First-principles data

PBEsol gives the point defect Pb_Ga in GaTi2Zn (space group #123) (1 in every 8 substituted) a DOS within ~0.4 eV of EF of 0.862 states/eV per atom. HSE06 gives Ta substituting for Zr in Zr2CuAl5 (space group Pbam) (1 in 8) a DOS within ~0.4 eV of EF of 0.214 states/eV per atom. r²SCAN predicts that a neutral Nb vacancy (next to 9 Co, 3 Cu, 3 Nb and 1 Ti) in TiNb3Co7Cu (space group Cm) (36-atom cell) has an average outward breathing displacement of the defect's nearest neighbours of -0.060 Å and a largest displacement of a host atom of 0.541 Å. PBEsol+SOC gives the CoNiTa(100) surface (space group #107) (4.7 Å thick) a workfunction of 4.38 eV. r²SCAN gives the Ge2LaRhZn(100) surface (space group #119) (8.3 Å thick) a mean nearest-neighbour distance of 2.575 Å, a height difference between the highest and lowest nuclei in the film of 6.838 Å and a shortest interatomic contact of 2.453 Å. TASK gives the point defect La_Sr in SeSnSrTe (space group #25) (1 in every 8 substituted) a theoretical largest energy gap near the Fermi level of 1.037 eV and a theoretical occupied-unoccupied gap of 0.000 eV. r²SCAN gives the Mg5Y(10-10) surface (space group #155) (4.8 Å thick) a DOS within ~0.2 eV of EF of 0.792 states/eV per atom. r2SCAN+D3(BJ) predicts that a sheet of HfSn2S6 (space group P-31m) (3 layers) has an electron affinity of 5.81 eV.